Within MACE-MPA-0 (machine-learned potential), TaTi2SiC4 [P3m1, No. 156] (-0.8% uniaxial strain along [0001]) (remark: without LO-TO splitting) is found to have an ω_max(Γ) of 595 1/cm.
Within r2SCAN, Hg4SSe2Te [Pmm2] (on the lattice of Cd4SSe2Te) (remark: without LO-TO splitting) is found to have an ω_max(Γ) of 228 1/cm.
Within MACE-MPA-0 (machine-learned potential), WNi4 [I4/mmm, No. 139] (on the lattice of WRh4) (remark: without LO-TO splitting) is found to have an ω_max(Γ) of 146 1/cm.
Ti2Au [I4/mcm, No. 140] was studied in PBEsol (remark: without LO-TO splitting), where its ω_max(Γ) equals 270 1/cm.
magnesium boron nitride (Mg3BN3) [P4/mmm, No. 123] (+3% biaxial strain in the (001) plane) was studied in PBEsol (remark: without LO-TO splitting), where its ω_max(Γ) equals 1722 1/cm.
Within PBEsol, Ta4Rh [I4/m] (remark: without LO-TO splitting) is found to have an ω_max(Γ) of 192 1/cm.
Within PET-OMAD-S (machine-learned potential), calcium silicon nitride (CaSiN2) [I-42d, No. 122] (remark: without LO-TO splitting) is found to have an ω_max(Γ) of 898 1/cm.
Within r2SCAN, HP-bismuth(III) oxide [P31c, No. 159] (+0.8% biaxial strain in the (10-10) plane) (remark: without LO-TO splitting) is found to have an ω_max(Γ) of 568 1/cm.